Calculated properties

When Th(NO₃)₂(OH)₂·2H₂O (space group C2/c, no. 15) is calculated with r2SCAN+rVV10, the average Bader volume of Th is 17.1 Å^3, the average Bader volume of N is 5.4 Å^3, the average Bader volume of H is 1.7 Å^3 and the average Bader volume of O is 14.0 Å^3. When Y₄FeTe (space group Pnma, no. 62) is calculated with r2SCAN, the formation energy per atom is -0.47 eV atom⁻¹. We ran r2SCAN on Pt5Cu2Au (space group Pbam) and found that its Drude plasma energy ħΩ_p is 4.63 eV, its RMS Fermi velocity is 3.57 ×10⁵ m/s, its product of resistivity and mean free path is 9.44 ×10⁻¹⁶ Ω m², its minimum unscreened plasma frequency is 4.32 eV, its plasma frequency along the direction where it is highest is 4.87 eV and its figure of merit ρλ along the optimal transport axis is 8.84 ×10⁻¹⁶ Ω m². When BaSr₂LaPt (space group P4/mmm, no. 123) is calculated with r2SCAN, the ratio of absorption cross-section to particle volume for a small sphere suspended in water at wavelengths of 400 to 700 nm is 37 μm²/μm³ and the ratio of absorption cross-section to particle volume for a small sphere suspended in water at wavelengths of 700 to 1350 nm is 8.4 μm²/μm³.